DFT results

compound & space group & case & theory & result \\
\hline
AcMnKCl$_6$ & P-31c & - & r2SCAN + spin-orbit coupling & m$_L$(Mn) with spins along the c direction 0.004 μB; μ$_{orb}$ of Mn (spins ∥ [1 −1 0]) 0.004 μB \\
Rb8I4Br3 & C2/m & - & r2SCAN+rVV10 & net magnetization 0.00 μB per atom \\
R-3m Ba2NF(10-14) on I41/amd In2S3(001) & - & - & r2SCAN+rVV10 & interfacial dipole -4.08 eV \\
In$_2$Ca$_3$As$_4$ & Pnnm & point defect In$_{\mathrm{As}}$, site 4g at 0.23 0.83 0 & HSE06 & E(0/1−) - E$_{VBM}$ 0.53 eV; E$_{CBM}$ - E(0/1−) 0.35 eV \\